crystal  symmetry  functional  bulk modulus [GPa]
CaHN  No. 62  PBEsol  66
Hg$_4$SeTe$_3$  No. 25  Stillinger-Weber (force field)  44
Sn$_2$Si$_5$C  No. 35  PBEsol  87
BeAlSiPN2  Cc  PET-OMat-S+D3(BJ) (machine-learned potential)  162